Calculated properties

Calculations on CoF2(100) (P42/mnm) covered by Cu(100) (Fm-3m) with r2SCAN+rVV10 with HSE06 band edges (remark: this method failed a lab check: a barrier's change between two metals on one substrate) yield an n-type Schottky barrier of 2.54 eV and a p-type Schottky barrier of 2.43 eV.
With r2SCAN+rVV10 with HSE06 band edges, we obtain for ZrSe2(0001) (P-3m1) covered by LuIr2(111) (Fd-3m) (remark: this method failed a lab check: a barrier's change between two metals on one substrate) an n-type Schottky barrier of 0.156 eV and a p-type Schottky barrier of 0.690 eV.
Calculations on Fm-3m VN(100) on Pm-3m BaSnO3(100) with r2SCAN+rVV10 with HSE06 band edges (remark: this method failed a lab check: a barrier's change between two metals on one substrate) yield an n-type Schottky barrier of -0.726 eV and a p-type Schottky barrier of 3.31 eV.
With r2SCAN+rVV10 with HSE06 band edges, we obtain for the Cd(0001)/orthorhombic perovskite-structured LaScO3(100) interface an n-type Schottky barrier of 2.25 eV.
Calculations on the CuZn(110)/ZrO2-terminated cubic perovskite-structured BaZrO3(001) interface with r2SCAN+rVV10 with HSE06 band edges yield an n-type Schottky barrier of 1.67 eV.
Calculations on HfO2(101) (P42/nmc) covered by Ti2AlC(0001) (P63/mmc), lattice match 2 with r2SCAN+rVV10 with HSE06 band edges (remark: this method failed a lab check: a barrier's change between two metals on one substrate) yield an n-type Schottky barrier of 1.38 eV and a p-type Schottky barrier of 4.93 eV.
Calculations on RbTmO2(10-11) (R-3m) covered by YSe(100) (Fm-3m), lattice match 2 with r2SCAN+rVV10 with HSE06 band edges (remark: this method failed a lab check: a barrier's change between two metals on one substrate; 4f levels left out) yield an n-type Schottky barrier of 0.585 eV and a p-type Schottky barrier of 4.53 eV.
With r2SCAN+rVV10 with HSE06 band edges, we obtain for Ba2ZrO4(001) (I4/mmm) covered by Ni3Ge(110) (Pm-3m) (remark: this method failed a lab check: a barrier's change between two metals on one substrate) an n-type Schottky barrier of 1.43 eV and a p-type Schottky barrier of 3.18 eV.